First-principles data

When cubic Zr2C is calculated with HSE06, the calculated band gap Eg is 0.00 eV.
We ran r2SCAN on Ba2Au3CuAs4 in C222 and found that its near-Fermi-level density of states (DOS, window half-width ≈ 0.4 eV) is 0.352 states/eV per atom.